First-principles data

Formula	Case	Method	Remark	Result
amorphous WO3 with an OH density of 4.1 nm⁻², as a model of native W oxide	reaction Ru(tmm)(CO)3 → Ru(tmm)(CO)2* + CO (Ru(tmm)(CO)3 = tricarbonyl(trimethylenemethane)ruthenium) at a full inhibitor layer of 3-hexyne (bound by hexyne + H* → C6H11*; 2.7 per nm²), A = 1.46 nm², P = 10 Pa	transition-state theory on r²SCAN+rVV10	not checked against measurements; one patch of a glass that a learned potential made; with estimated vibrations	Arrhenius activation energy of desorption of the gaseous product (250 °C) 0.11 eV; log10 of the prefactor of desorption of the gaseous product in s⁻¹ (250 °C) 14.1; log10 of the rate constant of desorption of the gaseous product in s⁻¹ (250 °C) 13.0
Cl-terminated Si(100)-(2×1), one Cl per surface dimer atom	reaction Ru(tmm)(CO)3 → Ru(tmm)(CO)2* + CO (Ru(tmm)(CO)3 = tricarbonyl(trimethylenemethane)ruthenium), A = 1.18 nm², P = 10 Pa	transition-state theory on r²SCAN+rVV10	not checked against measurements	Arrhenius activation energy of desorption of the gaseous product (250 °C) 0.05 eV; log10 of the prefactor of desorption of the gaseous product in s⁻¹ (250 °C) 13.3; log10 of the rate constant of desorption of the gaseous product in s⁻¹ (250 °C) 12.8
amorphous SiO2 with 4.1 OH per nm²	reaction C6H6O3P* + H* → PhPO3H2 at a full inhibitor layer of phenylphosphonic acid (bound by PhPO3H2 + OH* → PC6H6O3* + H2O; 3.4 per nm²), 1.45 nm² cell	transition-state theory on HSE06-D3(BJ)//r²SCAN+rVV10	r2SCAN+rVV10 missed its lab check on layers' densities and losses; one patch of a glass that a learned potential made; the slab has a lower form	Arrhenius activation energy of desorption of the gaseous product (250 °C) 1.39 eV; log10 of the rate constant of desorption of the gaseous product in s⁻¹ (250 °C) 5.8
non-crystalline Si3N4 with 4.3 surface NH2 and 4.3 surface NH per square nanometer	reaction [C8H17O3P]H* + Ru(EtCp)2 → [C8H17O3P]Ru(EtCp)* + EtCpH (Ru(EtCp)2 = bis(ethylcyclopentadienyl)ruthenium) at a full inhibitor layer of octylphosphonic acid (bound by OctPO3H2 + NH2* → PC8H18O3* + NH3; 4.3 per nm²), less one molecule per cell,, A = 1.16 nm², P = 10 Pa	transition-state theory on HSE06-D3(BJ)//r²SCAN+rVV10	not checked against measurements; its edge-sharing tetrahedra may be unusually reactive; one patch of a glass that a learned potential made; the reference layer relaxed to a lower form; the separated products may be too high; the slab has a lower form; with estimated vibrations	Arrhenius activation energy of desorption of the gaseous product (250 °C) 1.59 eV; log10 of the rate constant of desorption of the gaseous product in s⁻¹ (250 °C) 3.3
hydroxylated rutile SnO2(110) (4.7 terminal and 4.7 bridging OH per nm²)	reaction Ru(tmm)(CO)3 → Ru(tmm)(CO)2* + CO (Ru(tmm)(CO)3 = tricarbonyl(trimethylenemethane)ruthenium), A = 1.29 nm², P = 10 Pa	transition-state theory on r²SCAN+rVV10	not checked against measurements; sensitive to the slab's thickness; with estimated vibrations	Arrhenius activation energy of desorption of the gaseous product (250 °C) 0.17 eV; log10 of the prefactor of desorption of the gaseous product in s⁻¹ (250 °C) 13.2; log10 of the rate constant of desorption of the gaseous product in s⁻¹ (250 °C) 11.5
chlorinated m-HfO2(-111) (2.3 terminal Cl/nm², 6.9 bridging Cl/nm²)	reaction Cl* + HfCp(NMe2)3 → NMe2* + Hf(C5H5)Cl(NMe2)2 (HfCp(NMe2)3 = (cyclopentadienyl)tris(dimethylamido)hafnium), A = 1.31 nm², P = 10 Pa	transition-state theory on r²SCAN+rVV10	not checked against measurements; includes the strain of a crowded layer	Arrhenius activation energy of desorption of the gaseous product (250 °C) 0.61 eV; log10 of the prefactor of desorption of the gaseous product in s⁻¹ (250 °C) 18.0; log10 of the rate constant of desorption of the gaseous product in s⁻¹ (250 °C) 12.1
hydroxylated hexagonal La2O3(0001) slab with a surface OH concentration of 10.0 nm⁻²	reaction [C6H6N]* + HfCl4 → Cl* + [C6H6N]HfCl3 at a full inhibitor layer of aniline (bound by aniline + OH* → C6H6N* + H2O; 3.3 per nm²), A = 1.20 nm², P = 10 Pa	transition-state theory on rev-vdW-DF2//r²SCAN+rVV10	not checked against measurements; in the adsorbed product the ligand only bridges to the surface; other bonds change too; the slab has a lower form; the surface has many forms, and lower ones may exist; with estimated vibrations	Arrhenius activation energy of desorption of the gaseous product (250 °C) 1.01 eV; log10 of the rate constant of desorption of the gaseous product in s⁻¹ (250 °C) 11.0
amorphous MoO3 with 4.1 OH/nm² (model of the native oxide on Mo)	reaction C6H6N* + H2 → aniline + H* at a full inhibitor layer of aniline (bound by aniline + OH* → C6H6N* + H2O; 2.7 per nm²), A = 1.46 nm², P = 10 Pa	transition-state theory on optB88-vdW//r²SCAN+rVV10	r2SCAN+rVV10 missed its lab check on layers' densities and losses; a structure isn't fully relaxed; one patch of a glass that a learned potential made	Arrhenius activation energy of desorption of the gaseous product (250 °C) 0.84 eV; log10 of the rate constant of desorption of the gaseous product in s⁻¹ (250 °C) 10.4
MoO2(acac)2-exposed amorphous TiO2 (4.1 OH·nm⁻²) carrying O-MoO2(acac)* from reaction with O-H*, with Hacac released	reaction MoO2(acac)* + H2 → MoHO2* + Hacac, A = 1.46 nm², P = 10 Pa	transition-state theory on optB88-vdW//r²SCAN+rVV10	not checked against measurements; one patch of a glass that a learned potential made; the precursor's own reaction is doubtful	Arrhenius activation energy of desorption of the gaseous product (250 °C) 1.29 eV; log10 of the rate constant of desorption of the gaseous product in s⁻¹ (250 °C) 5.7
(0001) surface of wurtzite CoO bearing 5.7 bridging OH groups per square nanometre, representing cobalt native oxide	reaction [C4H9O3P]H* + HfCl4 → [C4H9O3P]HfCl3* + HCl at a full inhibitor layer of butylphosphonic acid (bound by BuPO3H2 → PC4H10O3* + H*; 2.8 per nm²), A = 1.40 nm², P = 10 Pa	transition-state theory on HSE06-D3(BJ)//r²SCAN+rVV10	not checked against measurements; a chelated product may be lower; the rate leaves out the wait in a deeper state, so may be far too fast; with estimated vibrations	Arrhenius activation energy of desorption of the gaseous product (250 °C) 0.42 eV; log10 of the rate constant of desorption of the gaseous product in s⁻¹ (250 °C) 11.9
TiN(111), with a full layer of O in the places of the next N, and H on one O in three	reaction O-H* + MoO2(acac)2 → O-MoO2(acac)* + Hacac (MoO2(acac)2 = bis(acetylacetonato)dioxomolybdenum), 1.62 nm² cell, gas at 10 Pa	transition-state theory on rev-vdW-DF2//r²SCAN+rVV10	not checked against measurements; a structure isn't fully relaxed; other bonds change too	Arrhenius activation energy of desorption of the gaseous product (250 °C) 0.89 eV; log10 of the rate constant of desorption of the gaseous product in s⁻¹ (250 °C) 11.1
bare Cu(111)	reaction [C6H5O]* + HfCl4 → Cl* + [C6H5O]HfCl3 at a full inhibitor layer of phenol (bound by phenol → C6H5O* + ½ H2; 4.7 per nm²), 1.48 nm² cell, gas at 10 Pa	transition-state theory on optB88-vdW//r²SCAN+rVV10	not checked against measurements; with estimated vibrations	Arrhenius activation energy of desorption of the gaseous product (250 °C) 0.86 eV; log10 of the rate constant of desorption of the gaseous product in s⁻¹ (250 °C) 10.1
a-Ta2O5/O-Ru(EtCp)* with 4.7 OH nm⁻², formed via O-H* + Ru(EtCp)(NC4H4) → O-Ru(EtCp)* + pyrrole	reaction Ru(EtCp)* + H2 → RuH* + EtCpH, A = 1.27 nm², P = 10 Pa	transition-state theory on HSE06-D3(BJ)//r²SCAN+rVV10	not checked against measurements; one patch of a glass that a learned potential made; the slab has a lower form	Arrhenius activation energy of desorption of the gaseous product (250 °C) 2.11 eV; log10 of the rate constant of desorption of the gaseous product in s⁻¹ (250 °C) -1.5
amorphous RuO2 film on Ru(0001) bearing 3.8 OH/nm² (model of the native oxide on Ru)	reaction O-H* + Hf(NEtMe)4 → O-Hf(NEtMe)3* + HNEtMe (Hf(NEtMe)4 = tetrakis(ethylmethylamido)hafnium), A = 1.57 nm², P = 10 Pa	transition-state theory on r²SCAN+rVV10	not checked against measurements; a lower, reacted state exists; assumes that the by-product leaves before the product settles; its electronic state is in doubt; one patch of a glass that a learned potential made; with estimated vibrations	Arrhenius activation energy of desorption of the gaseous product (250 °C) 1.52 eV; log10 of the prefactor of desorption of the gaseous product in s⁻¹ (250 °C) 15.0; log10 of the rate constant of desorption of the gaseous product in s⁻¹ (250 °C) 0.4
bare amorphous Al2O3	reaction [C6H5N]H* + Ru(EtCp)2 → [C6H5N]Ru(EtCp)* + EtCpH (Ru(EtCp)2 = bis(ethylcyclopentadienyl)ruthenium) at a full inhibitor layer of aniline (bound by aniline → C6H6N* + H*; 2.7 per nm²), 1.11 nm² cell, gas at 10 Pa	transition-state theory on rev-vdW-DF2//r²SCAN+rVV10	not checked against measurements; one patch of a glass that a learned potential made; the separated products may be too high; with estimated vibrations	Arrhenius activation energy of desorption of the gaseous product (250 °C) 0.66 eV; log10 of the rate constant of desorption of the gaseous product in s⁻¹ (250 °C) 11.6
hydroxylated monoclinic ZrO2(-111) with 4.5 bridging OH nm⁻²	reaction [C2H5O]* + MoCl5 → Cl* + [C2H5O]MoCl4 at a full inhibitor layer of ethanol (bound by EtOH + OH* → C2H5O* + H2O; 4.5 per nm²), less one molecule per cell,, A = 1.33 nm², P = 10 Pa	transition-state theory on rev-vdW-DF2//r²SCAN+rVV10	not checked against measurements; in the adsorbed product the ligand only bridges to the surface; with estimated vibrations	Arrhenius activation energy of desorption of the gaseous product (400 °C) 0.93 eV; log10 of the rate constant of desorption of the gaseous product in s⁻¹ (400 °C) 12.3
H-terminated Ge(100)-(2×1), one H per surface dimer atom	reaction Ge-H* + MoF6 → Ge-F* + MoHF5, A = 1.28 nm², P = 10 Pa	transition-state theory on r²SCAN+rVV10	not checked against measurements	Arrhenius activation energy of desorption of the gaseous product (250 °C) 0.73 eV; log10 of the prefactor of desorption of the gaseous product in s⁻¹ (250 °C) 17.4; log10 of the rate constant of desorption of the gaseous product in s⁻¹ (250 °C) 10.4
bare W(110)	reaction C4H4N* + H2 → pyrrole + H* at a full inhibitor layer of pyrrole (bound by pyrrole → C4H4N* + ½ H2; 4.7 per nm²), 1.48 nm² cell, gas at 10 Pa	transition-state theory on optB88-vdW//r²SCAN+rVV10	r2SCAN+rVV10 missed its lab check on layers' densities and losses	Arrhenius activation energy of desorption of the gaseous product (250 °C) 1.07 eV; log10 of the rate constant of desorption of the gaseous product in s⁻¹ (250 °C) 8.6
clean Ru(0001) surface	reaction C3H8ClSi* + H2O → SiMe3Cl + OH* at a full inhibitor layer of chlorotrimethylsilane (bound by SiMe3Cl → SiC3H8Cl* + ½ H2; 2.5 per nm²), A = 1.57 nm², P = 10 Pa	transition-state theory on r²SCAN+rVV10	this method missed its lab check on layers' densities and losses; other bonds change too; some of the layer's molecules broke further as it was packed	Arrhenius activation energy of desorption of the gaseous product (250 °C) 0.74 eV; log10 of the prefactor of desorption of the gaseous product in s⁻¹ (250 °C) 16.2; log10 of the rate constant of desorption of the gaseous product in s⁻¹ (250 °C) 9.1
clean Mo(110) surface	reaction [C2H5S]* + Mo(CO)6 → [C2H5S]Mo(CO)5* + CO at a full inhibitor layer of diethyl sulfide (bound by Et2S → C2H5S* + C2H5*; 2.6 per nm²), A = 1.54 nm², P = 10 Pa	transition-state theory on optB88-vdW//r²SCAN+rVV10	not checked against measurements; with estimated vibrations	Arrhenius activation energy of desorption of the gaseous product (250 °C) 0.82 eV; log10 of the rate constant of desorption of the gaseous product in s⁻¹ (250 °C) 11.1
amorphous InGaZnO4 with 6.9 OH/nm²	reaction O-H* + Hf(NEtMe)4 → O-Hf(NEtMe)3* + HNEtMe (Hf(NEtMe)4 = tetrakis(ethylmethylamido)hafnium), A = 2.33 nm², P = 10 Pa	transition-state theory on optB88-vdW//r²SCAN+rVV10	not checked against measurements; one patch of a glass that a learned potential made; other bonds change too; the slab has a lower form	Arrhenius activation energy of desorption of the gaseous product (250 °C) 0.99 eV; log10 of the rate constant of desorption of the gaseous product in s⁻¹ (250 °C) 8.7
GaN(0001) surface terminated by OH on three quarters of the top Ga and by H2O on the remaining quarter	reaction Mo(CO)6 → Mo(CO)5* + CO, A = 1.05 nm², P = 10 Pa	transition-state theory on ωB97M-V//r²SCAN+rVV10	not checked against measurements; the polar slab has an unscreened field; the slab has a lower form	Arrhenius activation energy of desorption of the gaseous product (250 °C) 0.10 eV; log10 of the rate constant of desorption of the gaseous product in s⁻¹ (250 °C) 12.9